Computed values

[rev-vdW-DF2] SiH3CH3 adsorbate on Mo(110) (remark: some starts fell apart, so it may be short-lived): shortest bond from adsorbate Si to surface Mo = 2.58 Å, shortest bond from adsorbate H to surface Mo = 1.82 Å, longest C-H bond length within the adsorbate = 1.13 Å, C-Si bond length within the adsorbate = 1.92 Å, longest Si-H bond length within the adsorbate = 1.75 Å
[LAK on r2SCAN geometries] glassy InGaZnO4, In atom (neighbours O at 2.07, 2.08, 2.15, 2.17 and 2.18 Å; nearest metal In at 3.19 Å; 4.97 Å from the defect) at an O vacancy (charge +1; the missing O was bonded to 2 In, 1 Ga and 1 Zn; nearest metals In at 2.1 Å, In at 2.2 Å, Ga at 2.4 Å, Zn at 2.5 Å and In at 3.2 Å) (remark: not checked against measurements; a learned potential made the glass; the isotropic part lacks core polarization; this form is never the stable one in HSE06): isotropic ¹¹⁵In hyperfine coupling = 38.4 MHz, principal ¹¹⁵In hyperfine value (smallest in size) = 36.5 MHz, principal ¹¹⁵In hyperfine value (middle in size) = 37.4 MHz, principal ¹¹⁵In hyperfine value (largest in size) = 41.3 MHz
[transition-state theory on optB88-vdW//r2SCAN+rVV10] Ru (0001), bare, reaction Hf(NMe2)4 → Hf(NMe2)3* + NMe2* (Hf(NMe2)4 = tetrakis(dimethylamido)hafnium) at a full inhibitor layer of CF3COOH (bound by CF3COOH → C2O2F3* + ½ H2; 6.3 per nm²), 1.57 nm² cell, gas at 10 Pa (remark: not checked against measurements; from a constrained structure, not a true saddle; its electronic state is in doubt; the adsorbed precursor is ionized, so this holds only at about one per cell; the final products' energy is unknown; the inhibitors move aside, over an unknown barrier; with estimated vibrations): log10 of the net rate per site in s⁻¹, ignoring competing reactions (150 °C) = -68.1, log10 of the net rate per site in s⁻¹, ignoring competing reactions (250 °C) = -56.4, log10 of the net rate per site in s⁻¹, ignoring competing reactions (350 °C) = -48.4
[rev-vdW-DF2] dmbd adsorbed on Al-terminated RuAl(100), dmbd: 2,3-dimethylbutadiene: shortest bond from adsorbate C to surface Al = 2.07 Å, longest C-C bond length within the adsorbate = 1.51 Å
[r2SCAN+rVV10] dried amorphous SiO2, with strained, exposed Si and 1.4 free OH per nm², F atom (bonded to Si of the surface) of reacted SiF4 (split into F3Si (on O) and F (on Si)), coverage 0.69 per nm² (remark: one small patch, and a learned potential made the glass; the surface is metastable, as it has a lower form; other products may be lower): bond length F-Si (to the surface) = 1.57 Å, height above the adsorbate-free surface's top heavy atom = -0.1 Å
[r2SCAN+rVV10//rev-vdW-DF2] the reaction CH3C(CH3)CH3* → CH3CCH3* + CH3* on N/Ti-terminated TiN(100) (remark: not checked against measurements): reaction energy (each species adsorbed separately) = 1.26 eV
[r2SCAN on r2SCAN+rVV10 geometries] bare (110)-oriented tungsten surface, surface W atom (bonded to 10 W, and to N of the adsorbate; level with the adsorbate-free surface's top heavy atom; one of 2 alike) beside reacted NH2 (split into NH (on W) and H (on W)), coverage 0.88 per nm² (remark: other products may be lower): Bader charge of W (ground state) = 0.32 e, Bader charge of W (with the core hole, counting its charge) = -0.25 e, range of the initial-state W 4f7/2 shifts over the like atoms (highest less lowest) = 0.17 eV
[r2SCAN] Ta diffusion along the Σ9 (221)[1-10] STGB in fcc Cu (remark: this method missed its lab check): migration barrier of the pair of substitutional Ta and a vacancy on Cu sites (along [1-10]) = 1.08 eV, migration barrier of the pair of substitutional Ta and a vacancy on Cu sites (along [11-4]) = 1.30 eV